First-principles data

Within transition-state theory with Eckart tunneling on PBE0-D3(BJ)//ωB97X-D3(BJ), the exchange reaction Mo(CH2CHCH2)4(g) + SiH2Cl2(g) → Mo(CH2CHCH2)3Cl(g) + SiH2ClCH2CHCH2(g) (remark: not checked against measurements; part of the path wasn't followed, so the barrier may be higher) is found to have a log10 rate constant (cm3 molecule-1 s-1, 100 °C, high-P limit) of -29.7, a log10 rate constant (cm3 molecule-1 s-1, 200 °C, high-P limit) of -26.5, a log10 rate constant (cm3 molecule-1 s-1, 300 °C, high-P limit) of -24.4 and a log10 rate constant (cm3 molecule-1 s-1, 400 °C, high-P limit) of -22.9.